First-principles data

vdW-DF3-opt2 run on orthorhombic Cu2 Ni1 Sc3 (Cmmm), -3% isotropic strain within the (001) plane finished: DOS within ~0.2 eV of EF = 0.693 states/eV per atom
DFT (PBEsol) run on YAuAl2 (Cmcm) finished: bulk modulus K = 105 GPa
r2SCAN+rVV10 run on orthorhombic Ge1 Mn2 Se4 (Cmmm), constrained to the Mn₂SnSe₄ lattice finished: DOS within ~0.2 eV of EF = 0.196 states/eV per atom, largest atomic spin magnetic moment = 4.418 Bohr magnetons
DFT (PBEsol) run on orthorhombic Mn1 Pt2 (Immm) (remark: not the ground state) finished: net spin moment = 1.1 μB/atom
PET-OMat-S (machine-learned potential) run on chalcopyrite AgGaS2 (I-42d) finished: lowest optical phonon frequency at Γ (imaginary shown as negative) = 36.49 1/cm
r2SCAN meta-GGA run on monoclinic Y₂Se₃ (diyttrium triselenide) (C2/m), -3% isotropic strain within the (001) plane finished: E_strain = 16.28 meV atom⁻¹, ⟨σ∥⟩ (tension positive) = -3.139 GPa
DFT (PBEsol) run on hexagonal C2 Nb4 Si1 Zn1 (P6̄m2) (remark: without LO-TO splitting) finished: highest optical phonon frequency at Γ = 645 1/cm
HSEsol run on hexagonal Ir3 La1 Zn2 (P6/mmm) finished: DOS within ~0.2 eV of EF = 0.439 states/eV per atom